Simulation summary

Q: What does SCAN give for CsCuC2 (P4/mmm)?
A: The volume is 28.1 Å³ per atom.

Task: estimate the PET-OMat-S (machine-learned potential) result for CdMgSSe (P3m1, no. 156) (at a pressure of 4 GPa).
Answer: volume 24.6 Å³ per atom

Q: What does DFT (r2SCAN) give for cesium hexafluoroiodate(V) (R-3, no. 148)?
A: The volume is 18.9 Å³ per atom.

Task: estimate the DFT (r2SCAN) result for AgBeNaSe4Si (I-4, no. 82) (-0.8% [110] uniaxial strain).
Answer: volume 22.9 Å³ per atom